Calculated properties

| compound | symmetry | case | method | remark | energy of formation [eV per atom] |
|---|---|---|---|---|---|
| SrCaAs4O8 | Cm | - | DFT-LDA | doubtful: it includes the strain energy of another functional's geometry | -2.03 |
| AlPd3Mn2 | P4mm | moments aligned ferromagnetically | GGA-PBEsol | - | -0.26 |